Simulation summary

When Ni2BeZn (P4/mmm) (partner: GaN(10-10), face: (0 0 1)) is calculated with r²SCAN with HSE06's edges, the r2SCAN electron SBH in contact with GaN(10−10) using band edges from HSE06 is 1.58 eV and the hole injection barrier EF − E_VBM at the junction with GaN(10−10) (r2SCAN, HSE06-corrected band edges) is 1.62 eV.